Compound & Space group & Case & Functional & Remark & Result \\
\hline
monoclinic MoW₇ & C2/m, No. 12 & - & DFT-PBE & - & shortest W–neighbor distance in the first coordination shell 2.752 Å; longest W bond length in the first coordination shell 2.756 Å \\
monoclinic Mo₃S₈W & Cm, No. 8 & - & PBE+D3(BJ) & - & shortest W–neighbor distance in the first coordination shell 2.399 Å; longest W bond length in the first coordination shell 2.405 Å \\
monoclinic C₂N₃V₂W₃ & Pm, No. 6 & - & DFT (LDA) & - & shortest W–neighbor distance in the first coordination shell 2.136 Å; longest W bond length in the first coordination shell 2.151 Å \\
WTi3O8 & C2/m & - & DFT-r2SCAN & - & shortest W–neighbor distance in the first coordination shell 1.961 Å; longest W bond length in the first coordination shell 1.985 Å \\
monoclinic CSW & C2/m, No. 12 & - & DFT-r2SCAN & - & shortest W–neighbor distance in the first coordination shell 2.187 Å; longest W bond length in the first coordination shell 2.188 Å \\
monoclinic MoSi₄W & C2/m, No. 12 & - & DFT-PBEsol & - & shortest W–neighbor distance in the first coordination shell 2.605 Å; longest W bond length in the first coordination shell 2.616 Å \\
monoclinic C₄NbTaW₂ & P2/m, No. 10 & - & DFT-r2SCAN & - & shortest W–neighbor distance in the first coordination shell 2.189 Å; longest W bond length in the first coordination shell 2.201 Å \\
Ca2WMoO8 & C2 & - & DFT-PBE & - & shortest W–neighbor distance in the first coordination shell 1.810 Å; longest W bond length in the first coordination shell 1.891 Å \\
monoclinic S₅Te₃W₄ & Pm, No. 6 & - & PBE+D3(BJ) & - & shortest W–neighbor distance in the first coordination shell 2.389 Å; longest W bond length in the first coordination shell 2.718 Å \\
NbWSi4 & C2/m & - & DFT-PBE & - & shortest W–neighbor distance in the first coordination shell 2.648 Å; longest W bond length in the first coordination shell 2.681 Å \\
tetragonal MoO₆W & P4mm, No. 99 & at a pressure of 6 GPa & DFT-PBE & doubtful & shortest W–neighbor distance in the first coordination shell 1.769 Å \\